Calculated properties

Calculations on the Ga-Ca pair (Ga_Al–Ca_Al) in AlN (charge 0, spin 1/2, about C1 symmetry, nucleus: N with 3 Al at 1.88 to 1.90 Å and 1 Ga at 1.91 Å, 2.85 Å from the atom with the most spin) with hybrid DFT (HSE06) yield an isotropic hyperfine parameter A_iso of ¹⁴N of 3.56 MHz, an axial part b of the ¹⁴N hyperfine interaction (A∥ = a_iso + 2b) of 3.58 MHz, a ¹⁴N NQCC of 1.25 MHz, an asymmetry of the EFG tensor of 0.03, a Voronoi atomic spin population ρ of 0.062 electrons and a spin-up minus spin-down s occupation in the atom's PAW sphere of 0.002 electrons.